Calculated properties

With a dielectric-dependent hybrid with spin–orbit coupling, we obtain for the La0.5Bi0.5LuO3/SrZrO3 heterojunction, strained to La0.5Bi0.5LuO3 (001) a valence band lineup (La0.5Bi0.5LuO3 measured from SrZrO3) of 1.02 eV, a calculated Eg(La0.5Bi0.5LuO3) of 3.99 eV and a calculated Eg(SrZrO3) of 5.86 eV.

Calculations on the Ni(111)/Zr-ended SrZrO3(010) interface with r²SCAN+rVV10 yield an interfacial separation of 1.84 angstrom.

Calculations on InSb/In0.875Al0.125Sb on InAs0.1875Sb0.8125(001) with HSE06 with spin–orbit coupling yield a conduction band lineup (In0.875Al0.125Sb measured from InSb) of 0.133 eV, a valence band lineup (InSb measured from In0.875Al0.125Sb) of 0.0789 eV, a calculated Eg(InSb) of 0.102 eV and a calculated Eg(In0.875Al0.125Sb) of 0.313 eV.

With r²SCAN with HSE06 band edges, we obtain for an IrY gate on Al2O3 (remark: a learned potential made the glass; doubtful) a Schottky barrier height for holes of 4.86 eV.